tetragonal iron dioxide (P4₂/mnm, No. 136) was studied in r2SCAN meta-GGA, where its computed band gap equals 0.6 eV.

Within r²SCAN+rVV10, orthorhombic C1 In1 (Pma2, No. 28) is found to have a computed band gap of 0.0 eV.

tetragonal Mg1 Nb2 Ti1 (P4/nmm, No. 129) was studied in r2SCAN meta-GGA, where its computed band gap equals 0.0 eV.

MoSbO5 (Pc) was studied in HSE06+D3, where its computed band gap equals 2.3 eV.

monoclinic Cr1 O5 Ru1 (C2/c, No. 15) was studied in HSE06+D3, where its computed band gap equals 1.2 eV.

trigonal Be1 Ca1 Mn1 P2 (P3m1, No. 156) was studied in HSE06 hybrid DFT, where its computed band gap equals 1.5 eV.

Within r2SCAN meta-GGA, orthorhombic Cr1 Rh1 Sn2 (Amm2, No. 38) is found to have a computed band gap of 0.0 eV.

S (R-3) was studied in HSE06 hybrid DFT, where its computed band gap equals 3.0 eV. Measurements on S (Fddd) find a band gap of 2.6 eV (300 K).

Within r2SCAN meta-GGA, orthorhombic N1 Ti4 (Cmce, No. 64) is found to have a computed band gap of 0.0 eV.

Ga4VO8 (C2/m) was studied in r²SCAN+U, where its computed band gap equals 1.5 eV.

Within r2SCAN meta-GGA, triclinic Al1 Ca3 Sb4 Sc1 (P1, No. 1) is found to have a computed band gap of 0.4 eV.

tetragonal Ag5 Nb3 (P4/mmm, No. 123) was studied in r2SCAN meta-GGA, where its computed band gap equals 0.0 eV.

NiZrF7 (P21) was studied in r²SCAN+U+rVV10, where its computed band gap equals 0.7 eV.

rhombohedral B2 O6 Sr1 Zr1 (R3̄c, No. 167) was studied in r2SCAN meta-GGA, where its computed band gap equals 5.3 eV.

Within r²SCAN+rVV10, rhombohedral Ag3 Cl6 Ru1 (R3̄, No. 148) is found to have a computed band gap of 0.5 eV.

Within r2SCAN meta-GGA, Sc2SnB2 (P-6m2) (no spin) is found to have a computed band gap of 0.0 eV.

tetragonal La1 Mg1 O4 Y1 (P4₁22, No. 91) was studied in r2SCAN meta-GGA, where its computed band gap equals 3.6 eV.

orthorhombic Ba3 K2 Nb2 O13 Re2 (Cmcm, No. 63) was studied in HSE06 hybrid DFT, where its computed band gap equals 1.1 eV.

Within HSE06 hybrid DFT, triclinic As1 K7 Mg1 O24 Rb1 Re1 Sr1 W4 (P1, No. 1) (nonmagnetic calculation) is found to have a computed band gap of 4.2 eV.

Within HSE06 hybrid DFT, triclinic Cu2 O5 V1 (P1̄, No. 2) is found to have a computed band gap of 2.1 eV.

CuCrF8 (I4/m) was studied in r²SCAN+U+rVV10, where its computed band gap equals 1.0 eV.

triclinic Ag1 Ba1 Mo1 P3 (P1, No. 1) (nonmagnetic calculation) was studied in r2SCAN meta-GGA, where its computed band gap equals 0.0 eV.

Within HSE06 hybrid DFT, Zn2ScGaS5 (R3m) is found to have a computed band gap of 0.6 eV.

tetragonal Br4 Se1 Zn1 (I4̄, No. 82) was studied in r2SCAN meta-GGA, where its computed band gap equals 2.2 eV.